* amorphous InGaZnO4 with 6.9 OH per nm², band of the In-O stretch of O bonded to Al, Ga and In (mixed with the bend of OH bonded to Al and In; one mode per cell) at the reacting site before the step O-H* + O-AlMe2* → (O)2AlMe* + CH4 (earlier: AlMe3 monomer binds at O-H and loses Me as CH4), 1.2 nm² cell: rev-vdW-DF2 (remark: one small patch, and a learned potential made the glass) average interatomic distance in the bonds that stretch 2.140 angstrom
* uncovered (111) face of iridium, band of the Si-H stretch of SiH2 bonded to three Ir (the lower in wavenumber of 2 such; one mode per cell) at the reacting site before the step SiH3* → SiH2* + H* (earlier: SiH4 dissociates at its bond to H), cell area 1.0 nm²: rev-vdW-DF2 (remark: one H had left the Si atom beforehand, which the equation doesn't show) average interatomic distance in the bonds that stretch 1.503 angstrom